r²SCAN gives N substituting for O, with F added, near the a-SiO₂/a-InGaZnO₄ interface (6.5 Å into the a-InGaZnO₄ from interface 1) (remark: one site in one model; includes a wider rearrangement of the stack; a lower state of another sort isn't counted; an unsure charge correction; not checked against measurements) a fluorine binding energy with respect to interstitial F 5.1 Å into amorphous InGaZnO₄ (positive = bound), Fermi level at the valence-band maximum of amorphous InGaZnO₄ of 0.86 eV and a fluorine binding energy with respect to interstitial F 5.1 Å into amorphous InGaZnO₄ (positive = bound), Fermi level in the middle of the amorphous InGaZnO₄ band gap of 0.86 eV.